Computed values

According to r²SCAN+rVV10, C14H16N4O4Sn [P-1] has a H–C nearest-neighbor distance of 1.08 Å, a d_NN(N–N) of 1.28 Å, a N–O nearest-neighbor distance of 1.28 Å, a d_NN(C–C) of 1.39 Å and a Sn–C nearest-neighbor distance of 2.12 Å.